DFT results

* SnSSe-on-GaSe bilayer, AbbA CaB stacked, with the SnSSe layer ordered S-Sn-Se upward, stacking notation starts at the bottom, capitals mark anions, common in-plane lattice imposed on the layers: r2SCAN+rVV10 (remark: not checked against measurements) total-energy difference E_tot − E_tot(AbbA BcA) 6.95 meV per unit cell, perpendicular distance between facing atomic planes of neighbouring layers 3.176 Å, dipole potential step (upper vacuum relative to lower vacuum) 264.6 mV, wavenumber of the rigid-layer shear mode 14.3 cm-1, interlayer breathing mode of rigid layers 26.0 cm-1, interlayer charge transfer (electrons moved from the lower to the upper layer) 1.25 ×10¹² cm⁻²
* parallel bilayer of MgCl2 on GaS with its upper layer shifted 7/12 of the cell's long diagonal from AbbA AbC stacking, notation read upward, anions as capital letters, coherently strained to a shared lattice, AbbA-BcA at 1/3: r2SCAN+rVV10 (remark: not checked against measurements) total-energy difference E_tot − E_tot(AbbA BcA) 6.57 meV per unit cell, perpendicular distance between facing atomic planes of neighbouring layers 3.237 Å, dipole potential step (upper vacuum relative to lower vacuum) 84.6 mV